Computed values

r2SCAN predicts that Cu at an interstitial site in W3Ti (Fm-3m, no. 225) (remark: with the framework broken) has an interstitial copper binding energy of -6.27 eV.

revTPSS gives NiTbGe2 (Cmcm, no. 63) (remark: 4f moments left out) a net spin moment of 0.00 μ_B/atom.

r2SCAN+rVV10 predicts that ScBiO4 (I41md, no. 109) has a modulus of elasticity in shear of 75 GPa and a Young's modulus of elasticity of 196 GPa.

r2SCAN+rVV10 predicts that Rb4ZrSe4 (P42/nmc) has a volume of 37.9 Å³ per atom.

r2SCAN predicts that Ba3Ga3N5 (C2/c) has a modulus of elasticity in shear of 31 GPa and a Young's modulus of elasticity of 83 GPa.

r2SCAN predicts that Ga2Fe5Si (I4/mmm, no. 139) has a bulk modulus of 155 GPa.

r2SCAN gives InCu4Mn (P63mc, no. 186) a volume of 13.7 Å³ per atom.

r2SCAN+rVV10 predicts that Ga7In8FeSb16 (I-42m, no. 121) has a bulk modulus of 50 GPa.

r2SCAN+rVV10 predicts that Hf3MgN4 (Pm-3m, no. 221) has a D_calc of 11.40 g cm⁻³, a ΔE vs. competing phases of -17 meV atom⁻¹, a cohesive energy of 7.04 eV/atom and a DOS(E_F) of 0.14 per eV per atom.

r2SCAN gives YTaP2O12S (Cc, no. 9) an ε_∞ (r2SCAN) of 2.76.

r2SCAN+rVV10 gives Mg3Se2S (Cc, no. 9) a volume of 24.8 Å³ per atom.

r2SCAN+rVV10 gives KSb2Se4 (P-1) a net spin moment of 0.00 μ_B/atom.

r2SCAN predicts that WYSrNaO6 (P21, no. 4) has a computed band-gap energy of 3.44 eV.

RPBE predicts that the (11-21) surface of LaMgGa (P-62m) has a DFT-RPBE adsorption energy E_ads of N of -1.34 eV.

r2SCAN predicts that BeSr2O3 (Cmce, no. 64) has a heat of formation of -2.97 eV/atom.

r2SCAN predicts that the (11-23) surface of Cs2GeTe3O12 (R-3m, no. 166) has an E_surf of 1.17 J/m2.